Calculations on Hf$_{3}$Se$_{4}$Te$_{2}$ [C2/m, monoclinic] with r²SCAN+rVV10 yield a calculated direct gap E$_{g}$,dir of 0.519 eV.

With BEEF-vdW, we obtain for Sr$_{3}$SSe$_{2}$ [P$\bar{3}$m1, trigonal] (at 1 gigapascals) a calculated direct gap E$_{g}$,dir of 2.939 eV.

With hybrid DFT (HSE06), we obtain for Al$_{3}$As$_{2}$Sb [P3m1, trigonal] (under biaxial strain of +1% in the (0001) plane) a calculated direct gap E$_{g}$,dir of 1.388 eV.

Calculations on GeBi2SeTe3 [R3m] (+2.4% biaxial strain in the (11-20) plane) with HISS yield a calculated direct gap E$_{g}$,dir of 0.362 eV.

With BLYP, we obtain for TiGeO$_{4}$ [Cmmm, orthorhombic] (-0.75% uniaxial deformation along [001]) a calculated direct gap E$_{g}$,dir of 1.011 eV.

Calculations on lithium aluminium oxide (LiAlO$_{2}$) [I$\bar{4}$2d, tetragonal] with hybrid DFT (HSE06) yield a calculated direct gap E$_{g}$,dir of 7.152 eV.

With GW (G0W0@r²SCAN), we obtain for Pb$_{3}$SnTe$_{4}$ [Cmmm, orthorhombic] a calculated direct gap E$_{g}$,dir of 0.585 eV.

With EV93, we obtain for anti-K2NiF4-type Ca$_{4}$Bi$_{2}$O (strained +2.25% in shear between [001] and [110]) a calculated direct gap E$_{g}$,dir of 1.166 eV.